r²SCAN gives Y5Ni2Al [I4/mcm, #140] an Al local moment of 0.04 μB.

r²SCAN predicts that Na2Nb4O11 [Cc, #9] has a rigidity modulus of 54.3 GPa, a Young's modulus of elasticity of 143 GPa, a Poisson ratio of 0.32, a theoretical density of 4.77 g/cm^3, a bulk modulus (K) of 124 GPa and an A_U of 1.7. As measured, Na2Nb4O11 (C2/c) has a density of 4.82 g/cm³ (X-ray density).

r2SCAN+rVV10 gives stannous sulfate [P-1, #2] an O 2p electron count per atom (filled states) of 4.9 and a normalized first moment of the occupied O 2p projected density of states about the VBM of -4.06 eV.

r2SCAN+rVV10 predicts that K7PaP4 [Pmn2_1, #31] has an average QTAIM charge of K of 0.74 e, an average QTAIM charge of Pa of 1.76 e and an average QTAIM charge of P of -1.74 e.